DFT results

CaPtN (P4/mmm) / r2SCAN / density ρ 8.335 g/cc / average nearest-neighbour interatomic distance 2.122 Å / a-axis lattice constant 3.607 Å / length of lattice vector c 3.815 Å / average distance from the Pt site to its 2 nearest neighbors 1.908 Å
PdBaAs (palladium barium arsenide) (P-6m2) / PBEsol / density ρ 6.983 g/cc / average nearest-neighbour interatomic distance 2.803 Å / a-axis lattice constant 4.317 Å / length of lattice vector c 4.694 Å / average distance from the Pd site to its 3 nearest neighbors 2.493 Å
IrWO$_{5}$ (iridium tungsten oxide) (Amm2) / r2SCAN / density ρ 8.324 g/cc / average nearest-neighbour interatomic distance 1.886 Å / a-axis lattice constant 3.760 Å / b-axis lattice constant 3.922 Å / length of lattice vector c 12.34 Å / average distance from the Ir site to its 6 nearest neighbors 1.964 Å
Be$_{2}$Mg$_{2}$OTe$_{3}$ (P-4m2) / HSE06 / density ρ 4.396 g/cc / average nearest-neighbour interatomic distance 2.386 Å / a-axis lattice constant 3.909 Å / length of lattice vector c 11.50 Å / average distance from the O site to its 4 nearest neighbors 2.022 Å
half-Heusler TiNiGe (F-43m) / PBEsol / density ρ 6.807 g/cc / average nearest-neighbour interatomic distance 2.421 Å / a-axis lattice constant 5.592 Å / average distance from the Ge site to its 4 nearest neighbors 2.421 Å [lab value: TiNiGe (NiTiSi type, Pnma): density = 7.11 g/cm³ (293 K, X-ray density, X-ray diffraction)]
Rb$_{2}$Be$_{2}$BrCl$_{5}$ (Cm) / r2SCAN / density ρ 2.639 g/cc / average nearest-neighbour interatomic distance 2.290 Å / a-axis lattice constant 13.77 Å / b-axis lattice constant 6.921 Å / length of lattice vector c 5.893 Å / β (conventional cell) 91.10 degrees
ScSe (scandium selenide) (P-6m2) / r2SCAN / density ρ 4.986 g/cc / average nearest-neighbour interatomic distance 2.761 Å / a-axis lattice constant 3.667 Å / length of lattice vector c 3.545 Å / shortest distance between scandium and a neighbouring atom 2.761 Å
BiPO$_{4}$ (I4$_{1}$/a) / PBEsol / density ρ 7.199 g/cc / average nearest-neighbour interatomic distance 1.701 Å / a-axis lattice constant 4.906 Å / length of lattice vector c 11.65 Å / average distance from the P site to its 4 nearest neighbors 1.557 Å [lab value: BiPO4 (P21/m): density = 6.323 g/cm³]
Ca$_{2}$CuO$_{2}$Br (R-3m) / r2SCAN / density ρ 3.697 g/cc / average nearest-neighbour interatomic distance 2.179 Å / a-axis lattice constant 3.783 Å / length of lattice vector c 27.79 Å / average distance from the Br site to its 6 nearest neighbors 3.103 Å
HfWSe2Te2 (P-6m2) / rVV10 / density ρ 8.369 g/cc / average nearest-neighbour interatomic distance 2.754 Å / a-axis lattice constant 3.583 Å / length of lattice vector c 13.84 Å / average distance from the W site to its 6 nearest neighbors 2.628 Å
CsClBr6 (R-3m) / PBEsol (remark: doubtful) / density ρ 3.720 g/cc
SrAg2In (F-43m) / r2SCAN / density ρ 7.191 g/cc / average nearest-neighbour interatomic distance 3.154 Å / a-axis lattice constant 7.283 Å / average distance from the Ag site to its 8 nearest neighbors 3.154 Å
La-Au-Zn-Cd compound LaAu$_{2}$ZnCd (F222) / r2SCAN / density ρ 10.63 g/cc / average nearest-neighbour interatomic distance 2.861 Å / average nearest-neighbor distance around Zn (CN = 8) 2.852 Å / average nearest-neighbor distance around Cd (CN = 8) 2.852 Å
Sn$_{5}$S$_{2}$Se$_{2}$Te (R3m) / r2SCAN / density ρ 5.655 g/cc / average nearest-neighbour interatomic distance 2.870 Å / a-axis lattice constant 4.231 Å / length of lattice vector c 53.60 Å / mean distance between the Sn site and its first-shell neighbors 3.010 Å
Ti-Zn-Ga compound TiZn$_{2}$Ga (P4/mmm) / r2SCAN / density ρ 7.038 g/cc / average nearest-neighbour interatomic distance 2.713 Å / a-axis lattice constant 3.837 Å / length of lattice vector c 3.979 Å / average distance from the Ti site to its 12 nearest neighbors 2.747 Å
Mg-In-Sc-Ni compound MgIn$_{3}$Sc$_{4}$Ni$_{2}$ (Amm2) / r2SCAN / density ρ 5.541 g/cc / average nearest-neighbour interatomic distance 2.855 Å / a-axis lattice constant 4.468 Å / b-axis lattice constant 4.478 Å / length of lattice vector c 19.95 Å / average nearest-neighbor distance around Mg (CN = 12) 3.200 Å
Li$_{2}$ReBr$_{2}$Cl$_{4}$ (P-1) / r2SCAN+rVV10 (remark: not the ground state) / density ρ 4.061 g/cc / average nearest-neighbour interatomic distance 2.434 Å / a-axis lattice constant 6.286 Å / b-axis lattice constant 6.316 Å / length of lattice vector c 6.823 Å / average nearest-neighbor distance around Cl (CN = 3) 2.478 Å
CaMg3As2N6 (P1) / r2SCAN / density ρ 3.776 g/cc / average nearest-neighbour interatomic distance 1.898 Å / a-axis lattice constant 5.076 Å / b-axis lattice constant 5.883 Å / length of lattice vector c 5.891 Å / average nearest-neighbor distance around Mg (CN = 4) 2.106 Å
AlSe (aluminum selenide) (R3m) / r2SCAN+D3(BJ) / density ρ 3.540 g/cc / average nearest-neighbour interatomic distance 2.442 Å / a-axis lattice constant 3.739 Å / length of lattice vector c 24.62 Å / average distance from the Al site to its 4 nearest neighbors 2.474 Å
Sn$_{4}$Ge$_{3}$Pb$_{3}$ (R3m) / r2SCAN / density ρ 6.546 g/cc / average nearest-neighbour interatomic distance 2.716 Å / a-axis lattice constant 4.541 Å / length of lattice vector c 56.01 Å / average nearest-neighbor distance around Pb (CN = 4) 2.848 Å
LaLuO$_{3}$ (lanthanum lutetium oxide) (P-6m2) / r2SCAN / density ρ 5.998 g/cc / average nearest-neighbour interatomic distance 2.303 Å / a-axis lattice constant 6.103 Å / length of lattice vector c 3.106 Å / average distance from the Lu site to its 6 nearest neighbors 2.272 Å
SnHgBe$_{2}$Te$_{4}$ (tin mercury beryllium telluride) (P3m1) / r2SCAN / density ρ 5.887 g/cc / average nearest-neighbour interatomic distance 2.631 Å / a-axis lattice constant 4.143 Å / length of lattice vector c 16.09 Å / average distance from the Sn site to its 4 nearest neighbors 3.125 Å
MgGaInSe2Te2 (C2) / r2SCAN / density ρ 4.815 g/cc / average nearest-neighbour interatomic distance 2.548 Å / a-axis lattice constant 8.430 Å / b-axis lattice constant 11.78 Å / length of lattice vector c 5.958 Å / β (conventional cell) 133.5 degrees
FeSe (iron selenide) (P6$_{3}$/mmc) / PBEsol / density ρ 7.716 g/cc / average nearest-neighbour interatomic distance 2.450 Å / a-axis lattice constant 3.708 Å / length of lattice vector c 4.873 Å / average distance from the Fe site to its 6 nearest neighbors 2.454 Å [lab value: a = 3.6, c = 5.9 Å (NiAs type, given for 50-53 at% Se); FeSe (P4/nmm): density = 6.7 g/cm³ (300 K)]